| crystal | symmetry | measured | theory | result |
|---|---|---|---|---|
| TaIrZn | P63/mmc | - | DFT-PBE | ΔH_f -0.34 eV per atom |
| CeSi2 (cerium disilicide) | P6/mmm, No. 191 | CeSi2 (I41/amd): formation enthalpy -50 kcal/mol (298 K) | the RPA on formation and cohesion (on PBEsol's orbitals) | formation energy in the random phase approximation -0.65 eV per atom |
| ZrMnAs | Pnma, No. 62 | - | DFT-r2SCAN | magnetization M 0.00 Bohr magnetons per atom |
| Ni2MnF6 | Cmmm | - | DFT-PBE | ΔH_f -1.92 eV per atom |
| MoH | P63/mmc | - | DFT-PBE | shear modulus μ 149 GPa; elastic modulus 375 GPa |
| Sc2NiAs | P21/m, No. 11 | - | DFT-r2SCAN | ΔH_f -0.97 eV per atom |
| Li2MnVF6 | P2/c | - | r²SCAN+U | ΔH_f -3.03 eV per atom |
| LiAgV2Cl6 | R3, No. 146 | - | r²SCAN+U | maximum local magnetic moment 2.49 μB; J_s 0.00 T; min(E_non-FM) − E_FM -5.2 meV per magnetic atom |
| GaRuO4 | I41md, No. 109 | - | DFT-HSE06 | calculated smallest direct gap 1.48 eV |
| LiInI2 | I4/mcm, No. 140 | - | r²SCAN+rVV10 | magnetization M 0.00 Bohr magnetons per atom |
| PdSn3 | Cmce, No. 64 | - | DFT-r2SCAN | upper edge of the occupied d band -2.28 eV |
| MnFeO3(OH) | P21 | - | r²SCAN+U | mass per unit volume 4.80 g/cm³; formation energy ΔE_cp relative to the most competing phases 57 meV atom⁻¹ |
| LiSrNpN3 | Cmcm, No. 63 | - | DFT-r2SCAN | ΔH_f -1.20 eV per atom |
| Sr2CaBr6 | Pbcn, No. 60 | - | r²SCAN+rVV10 | formation energy ΔE_cp relative to the most competing phases 34 meV atom⁻¹ |
| Ba2La2Cu4O9 | P4mm, No. 99 | - | DFT-r2SCAN | magnetization M 0.00 Bohr magnetons per atom |
| CuNiF4 | I41md, No. 109 | - | r²SCAN+U | calculated smallest direct gap 0.95 eV |